{"compound": "BaNa2S2", "space_group": "I4/mmm, No. 139", "method": "WC", "bulk modulus [GPa]": 39}
{"compound": "Fe4PdCr", "space_group": "F-43m, No. 216", "method": "r2SCAN", "density of states within about 0.4 eV of the Fermi level [states/eV per atom]": 0.866, "spin polarisation near the Fermi level [%]": -4.58, "highest zone-centre vibration of the computed cell [cm⁻¹]": 402.5, "largest spin moment on one atom [μB]": 3.458}
{"compound": "InCdCa2", "space_group": "P4/mmm, No. 123", "method": "PBEsol", "bulk modulus [GPa]": 37}
{"compound": "Rh3BaB2", "space_group": "P6/mmm, No. 191", "method": "PBEsol", "elastic constant C33 [GPa]": 398.5, "elastic constant C44 [GPa]": 85.62, "Poisson's ratio (Hill average)": 0.279, "longitudinal speed of sound in a polycrystal [km/s]": 5.917, "transverse speed of sound in a polycrystal [km/s]": 3.273, "elastic Debye temperature [K]": 453.3}
{"compound": "Zr2Co2Ni", "space_group": "Immm", "method": "HSE06", "remark": "doubtful: it relaxed to a cell whose proportions differ from the given one's by over 8%", "volume [Å³ per atom]": 15.0}
{"compound": "GdInO3", "space_group": "R-3c", "method": "PBEsol+SOC", "net moment [μB per atom]": 1.39}
{"compound": "LiSmS2", "space_group": "R-3m", "method": "HSE06", "net moment [μB per atom]": 1.25}
{"compound": "InGa3BBi5", "space_group": "R3m, No. 160", "method": "LDA", "calculated band gap [eV]": 0.00}
{"compound": "In4SbN3", "space_group": "P-43m, No. 215", "method": "r2SCAN", "energy of formation [eV per atom]": 0.20}
{"compound": "InScRbCsO4", "space_group": "P2/m, No. 10", "method": "DD-RSH-CAM", "calculated band gap [eV]": 5.57}
{"compound": "Ru3Ti", "space_group": "Pm-3m, No. 221", "method": "WC", "density of states within about 0.2 eV of the Fermi level [states/eV per atom]": 1.175, "mean Fermi velocity [10⁵ m/s]": 4.299}
{"compound": "Au4Lu", "space_group": "I4/mmm, No. 139", "system": "on the lattice of LaAu4", "method": "PBEsol", "remark": "without LO-TO splitting", "top optical phonon [cm⁻¹]": 168}
{"compound": "PdCuSb2", "space_group": "P-3m1", "method": "AM05", "calculated band gap [eV]": 0.00}
{"compound": "NiYB2", "space_group": "Amm2, No. 38", "system": "at 2 GPa", "method": "HISS", "calculated band gap [eV]": 0.00}
{"compound": "CrB-type tantalum monoboride", "system": "+1.5% uniaxial strain along [001], other dimensions held", "method": "LDA", "density of states within about 0.2 eV of the Fermi level [states/eV per atom]": 0.212, "mean Fermi velocity [10⁵ m/s]": 6.399}
{"compound": "Mg6TeS5", "space_group": "Cm", "method": "PBEsol", "shear modulus (Hill average) [GPa]": 16.77, "Young's modulus (Hill average) [GPa]": 45.50, "highest zone-centre vibration of the computed cell [cm⁻¹]": 349.9, "energy of mixing from MgTe and MgS in the F-43m structure [meV/atom]": 20.89, "Poisson's ratio (Hill average)": 0.357, "longitudinal speed of sound in a polycrystal [km/s]": 5.494}